SrTl₂Pb (space group P4/mmm); DFT (r2SCAN); crystal density 9.52 g cm⁻³; energy relative to competing phases 22 meV per atom; cohesive energy of the solid 2.55 eV per atom; total DOS at the Fermi energy 0.55 per eV per atom
CuBe (space group P2₁3); DFT (r2SCAN); crystal density 6.16 g cm⁻³; energy relative to competing phases 82 meV per atom; cohesive energy of the solid 3.88 eV per atom; total DOS at the Fermi energy 0.30 per eV per atom
TaWO₅(OH) (space group Cm); r2SCAN+rVV10; cell volume per atom 12.3 Å³/atom
arsenic(V) sulfide (space group I4̄3m), spin polarization neglected; r2SCAN+rVV10; cell volume per atom 37.4 Å³/atom